1. In2O3 (amorphous), In atom (bonded to 4 O; 2.78 Å from the defect) at interstitial H (charge -1; as H on metal; nearest metals In at 1.9 Å, In at 2.8 Å, In at 2.8 Å, In at 3.1 Å and In at 3.5 Å): r2SCAN (remark: not checked against measurements; a learned potential made the glass; usually not the lowest form at this charge; without the cell's charged background, about 0.2 eV higher per unit of positive charge; with the core hole its sign may differ) In 1s BE shift (initial state only) vs. mean In BE of the defect-free film 0.29 eV, initial-state In 1s core-level shift (CLS) from the same atom's binding energy in the pristine structure -0.05 eV